First-principles data

r2SCAN meta-GGA predicts that the Sr-Cu-Sn compound SrCu4Sn2 in I4/mcm has a crystallographic density D_x of 7.43 g cm⁻³, a decomposition energy (negative if stable) of 34 meV/atom, a cohesive energy E_c of 3.65 eV per atom and a D(E_F) of 0.29 per eV per atom.